AM05 run on ruthenium iridium silicide (RuIrSi₄) in #123 finished: volume = 15.0 Å³ per atom
PBEsol run on ScTaC2 in R-3m, +1.6% biaxial strain in the (0001) plane finished: density of states within about 0.2 eV of the Fermi level = 0.151 states/eV per atom, mean Fermi velocity = 5.803 10⁵ m/s, energy relative to the unstrained cell = 9.687 meV/atom, mean in-plane stress, positive in tension = 8.211 GPa
LDA run on α-tin selenide, -1.2% biaxial strain parallel to (100) (remark: doubtful: the gap is so narrow that the bands may be inverted) finished: hole mass (harmonic mean over directions) = 0.175 m_e [experiment: unstrained SnSe (orthorhombic, Pnma): hole mass 0.15 m_e (density-of-states)]
PBE+D3 run on lanthanum lutetium aluminum oxide (La₂LuAlO₆) in #12, uniaxial [001] strain of +1.6% finished: mean electron effective mass = 0.88 electron masses